We ran r²SCAN on yttrium titanium oxide (Y₂Ti₂O₇) (C2/m) and found that its highest polar LO phonon frequency is 933 cm⁻¹.
When gallium aluminum oxide (GaAl₃O₆) (R-3) is calculated with r²SCAN, the highest polar LO phonon frequency is 857 cm⁻¹.
When lanthanum molybdenum oxide (La₂MoO₆) (I4₁/acd) is calculated with r²SCAN, the highest polar LO phonon frequency is 916 cm⁻¹.
When lead aluminum oxide (PbAl₂O₄) (Ama2) is calculated with r²SCAN, the highest polar LO phonon frequency is 950 cm⁻¹.
When calcium titanium oxide (CaTi₄O₈) (P-1) is calculated with r2SCAN+U and HSE06, the highest polar LO phonon frequency is 779 cm⁻¹.
When zirconium titanium fluoride (ZrTiF₆) (R-3m) is calculated with r2SCAN+U and HSE06, the highest polar LO phonon frequency is 629 cm⁻¹.
Experimentally, ZnTe (ZnS structure, F-43m) has a zone-centre LO phonon of 206 cm⁻¹ (infrared reflectivity oscillator fit). When zinc telluride (ZnTe) (P6₄22) is calculated with r2SCAN and r2SCAN+rVV10, the highest polar LO phonon frequency is 206 cm⁻¹.
We ran r²SCAN on ZnBeS2 (Cm) and found that its highest polar LO phonon frequency is 607 cm⁻¹.
We ran r2SCAN and r2SCAN+rVV10 on Bi₃SbS₆ (P2₁/m) and found that its highest polar LO phonon frequency is 312 cm⁻¹.
We ran r2SCAN+U and HSE06 on copper nickel fluoride (CuNiF₄) (P2₁/c) and found that its highest polar LO phonon frequency is 607 cm⁻¹.
When BiSeBr (Pnma) is calculated with r2SCAN and r2SCAN+rVV10, the highest polar LO phonon frequency is 196 cm⁻¹.
We ran r2SCAN and r2SCAN+rVV10 on CaAs₂S₄ (P1) and found that its highest polar LO phonon frequency is 431 cm⁻¹.
We ran r²SCAN on Al₂SeO₆ (Pnnm) and found that its highest polar LO phonon frequency is 879 cm⁻¹.
When Ba₂SiSe₂S₂ (P2₁/m) is calculated with r2SCAN and r2SCAN+rVV10, the highest polar LO phonon frequency is 547 cm⁻¹.
We ran r2SCAN+U and HSE06 on zinc manganese fluoride (ZnMnF₆) (R-3) and found that its highest polar LO phonon frequency is 723 cm⁻¹.
When KAgCO₃ (Pcca) is calculated with r²SCAN, the highest polar LO phonon frequency is 1559 cm⁻¹.
We ran r2SCAN+U on lanthanum magnesium nickel oxide (La₂MgNiO₆) (C2/m) and found that its highest polar LO phonon frequency is 703 cm⁻¹.
When Ruddlesden–Popper SrDy₂Al₂O₇ is calculated with r²SCAN, the highest polar LO phonon frequency is 807 cm⁻¹.
We ran r²SCAN on lanthanum bismuth oxide (LaBiO₃) (Pnma) and found that its highest polar LO phonon frequency is 607 cm⁻¹.
When wülfingite (Zn(OH)₂) is calculated with r²SCAN, the highest polar LO phonon frequency is 3417 cm⁻¹.
When lutetium iron oxide (LuFe₂O₄) (Pm) is calculated with r2SCAN+U and HSE06, the highest polar LO phonon frequency is 725 cm⁻¹.
When monazite-type PuPO₄ is calculated with r2SCAN and HSE06, the highest polar LO phonon frequency is 1166 cm⁻¹.
When BaPbGeO₄ (P2₁2₁2₁) is calculated with r²SCAN, the highest polar LO phonon frequency is 790 cm⁻¹.
We ran r2SCAN and r2SCAN+rVV10 on SnBrCl (Pnma) and found that its highest polar LO phonon frequency is 248 cm⁻¹.
When PdCrF6 (P-1) is calculated with r2SCAN+U and HSE06, the highest polar LO phonon frequency is 654 cm⁻¹.
We ran r²SCAN on Sn(AsO4)F (Pnma) and found that its highest polar LO phonon frequency is 984 cm⁻¹.
When calcium bismuth iron oxide (CaBi₂FeO₆) (R3) is calculated with r2SCAN+U and HSE06, the highest polar LO phonon frequency is 565 cm⁻¹.
We ran PBEsol+U on calcium niobium oxide (CaNb₃O₆) (Immm) and found that its highest polar LO phonon frequency is 690 cm⁻¹.
We ran r2SCAN+U and PBEsol+U on barium neodymium iron oxide (BaNdFe₂O₅) (Pmma) and found that its highest polar LO phonon frequency is 686 cm⁻¹.
When orthorhombic perovskite LaCrO₃ is calculated with r2SCAN+U and HSE06, the highest polar LO phonon frequency is 718 cm⁻¹.
We ran r2SCAN and HSE06 on scandium iridium oxide (Sc₂IrO₆) (P4₂/mnm) and found that its highest polar LO phonon frequency is 780 cm⁻¹.
When Ga2Ge2O7 (P21/c) is calculated with r²SCAN, the highest polar LO phonon frequency is 1079 cm⁻¹.